First-principles data

DFT-r2SCAN predicts that a Zn atom (bonded to 4 O; 3.46 Å from the defect) at interstitial H (charge -1; as H on metal; nearest metals Zn at 1.6 Å, Zn at 1.7 Å, Ga at 2.8 Å, Ga at 3.3 Å and Zn at 3.4 Å) in amorphous Ga-Zn oxide (Ga:Zn = 1:1) (remark: not checked against measurements; a learned potential made the glass; usually not the lowest form at this charge; includes a lasting rearrangement of the glass; without the cell's charged background, about 0.2 eV higher per unit of positive charge; with the core hole its sign may differ) has a Zn 1s binding energy shift in the initial-state approximation, relative to the Zn mean in the pristine film of -0.10 eV and an initial-state ΔBE(Zn 1s) vs. the same atom without the defect of 0.29 eV.

transition-state theory with Eckart tunneling on PBE0-D3(BJ)//ωB97X-D3(BJ) gives the gas-phase ligand exchange Ti(N(CH3)2)3Cp + AlCl3 → Ti(N(CH3)2)2CpCl + Al(N(CH3)2)Cl2 (remark: not checked against measurements; in ωB97M-V at 300 °C it's limited by collisions, so only an upper bound; overstated, as the saddle lies below the reactants) a log10(k∞/cm³ molecule⁻¹ s⁻¹) at 100 °C of -9.6, a log10(k∞/cm³ molecule⁻¹ s⁻¹) at 200 °C of -9.6, a log10(k∞/cm³ molecule⁻¹ s⁻¹) at 300 °C of -9.5 and a log10(k∞/cm³ molecule⁻¹ s⁻¹) at 400 °C of -9.5.

DFT-HSE06 gives Al on the Si site next to La on the Hf site in hafnon (HfO4Si) (charge -1, spin 1/2, about C1 symmetry, nucleus: Hf with 8 O at 2.05 to 2.30 Å, 2.05 Å from the atom with the most spin) (remark: the isotropic part lacks core polarization) a ¹⁷⁷Hf principal hyperfine coupling constant (smallest in magnitude) of -18.2 MHz, a hafnium-177 hyperfine interaction tensor eigenvalue with the middle absolute value of -19.0 MHz and a ¹⁷⁷Hf HFC principal value Aii (greatest in magnitude) of -19.6 MHz.

DFT-r2SCAN predicts that one added water molecule (whole or as two hydroxyls) in amorphous In-Ga-Zn oxide (In:Ga:Zn = 1:1:2) (Fermi level at the conduction band minimum, against water vapour) (remark: a learned potential made the glass; not checked against measurements, and a related check on crystals missed; without dispersion) has a spread (standard deviation) of the formation energy across near-void sites, charge state 0, dissociated into two hydroxyls of 0.35 eV.

PBEsol on HSE06 geometries gives Ti on the Zr site next to an O vacancy in m-O2Zr (charge +1, spin 1/2, on the O site with 3 Zr at a mean 2.09 Å, about C1 symmetry, nucleus: Zr with 6 O at 2.00 to 2.25 Å, 3.59 Å from the atom with the most spin) (remark: not checked against measurements) a CQ(⁹¹Zr) of -48.2 MHz.

DFT-HSE06 gives Pt on Ga's site in β-Ga2O3 (space group C2/m) (charge 0, spin 1/2, on the Ga site with 6 O at a mean 2.00 Å, about C1 symmetry, nucleus: O with 3 Ga at 1.89 to 2.11 Å and 1 Pt at 2.06 Å, 2.06 Å from the atom with the most spin) a ¹⁷O A-tensor eigenvalue of smallest magnitude of -9.55 MHz, a ¹⁷O HFC principal value Aii (second largest in magnitude) of -9.74 MHz, a principal component of A(¹⁷O) with the largest absolute value of -18.4 MHz and a core correction A1c to the ¹⁷O Fermi-contact hyperfine coupling of 1.66 MHz.

PBEsol at r²SCAN's lattice predicts that C on the O site next to W on the Hf site in ordered Hf0.5Zr0.5O2 (space group No. 7) (polar orthorhombic phase, Hf and Zr in alternate (001) planes, charge -2, at a 4-fold site of O, C1 symmetry, local vibrational mode: the only one, mainly a stretch of W-C) (remark: its lab check passed, but had no case like this) has a harmonic wavenumber ν̃ of 911 cm^-1.

r²SCAN ΔSCF gives an O atom (of a hydroxyl; neighbours In at 2.16 Å (which has 5 O), In at 2.24 Å (5 O), In at 2.65 Å (5 O); H at 0.974 Å; 0.97 Å from the defect) at an O vacancy holding two H (charge +2; as one H on metal and a hydroxyl; the missing O was bonded to 2 In, 1 Ga and 1 Zn; nearest metals Zn at 2.0 Å, In at 2.2 Å, In at 2.3 Å, Ga at 2.5 Å and In at 3.4 Å) in amorphous phase of In-Ga-Zn-O with 1:2:1 cation stoichiometry (remark: a learned potential made the glass; without the cell's charged background, about 0.2 eV higher per unit of positive charge) a XPS chemical shift ΔEb of the O 1s level relative to its mean in the defect-free film of 1.87 eV.

HSE06 on r²SCAN geometries gives an O atom (bonded to 2 Ga and 1 Zn; 3.35 Å from the defect) at an O vacancy holding one H (charge -1; as H on metal; the missing O was bonded to 1 Ga and 3 Zn; nearest metals Zn at 1.5 Å, Ga at 1.7 Å, Zn at 2.0 Å, Zn at 2.3 Å and Ga at 3.5 Å) in amorphous phase of In-Ga-Zn-O with 1:3:6 cation stoichiometry (remark: such values missed their lab check; a learned potential made the glass; metals trap two of the electrons, and in HSE06 such forms are almost never as stable as charge +1) a nuclear quadrupole coupling constant C_Q of ¹⁷O of 5.87 MHz.

DFT-r2SCAN gives H_i near the HfO2/GaN(0001) interface (z = 3.9 Å into the a-HfO2 from interface 1, GaN Ga face (0001) against amorphous HfO2, coordination 1 O (q = +1) and 3 Hf (q = -1)) (remark: one site in one model; shallow levels aren't counted; includes a wider rearrangement of the stack) a lowest-energy charge state over the entire GaN bandgap of 1 e.

ωB97M-V//r²SCAN+rVV10 gives the reaction O-Ni(dmap)* + H2O → O-Ni(OH)* + Hdmap (co-reactant's ligand exchange; following O-H* + Ni(dmap)2 → O-Ni(dmap)* + Hdmap; the grafted Ni is bonded to one O of the surface; dmap = 1-dimethylamino-2-propoxo) on α-cristobalite SiO2(101) with 4.9 single silanols per nm² (1.63 nm² cell) (remark: r2SCAN+rVV10 missed its lab check on barriers; a higher saddle may lie on the way; the reference surface isn't in its lowest form; the reference surface relaxed to a lower form) an activation energy from the adsorbed state of 0.50 eV, an apparent barrier referenced to separated reactants of -0.25 eV, a reverse barrier height with respect to the products in their adsorbed state of 0.11 eV and an effective energy barrier including the desorption step (largest climb from any state to any later state) of 2.00 eV.

r²SCAN + T-matrix and Boltzmann transport gives N on the Te site in sphalerite TeZn (q = -1, defect density 1×10²⁰ cm⁻³, without phonon-carrier scattering) (remark: this method missed its lab check on dopants that give free carriers) an average defect scattering rate of 0.5 THz phonons from mass contrast alone of 0.065 ns⁻¹, an average defect scattering rate of 1 THz phonons from mass contrast alone of 1.1 ns⁻¹, an average defect scattering rate of 1.5 THz phonons from mass contrast alone of 8.2 ns⁻¹ and an average defect scattering rate of 2 THz phonons from mass contrast alone of 31 ns⁻¹.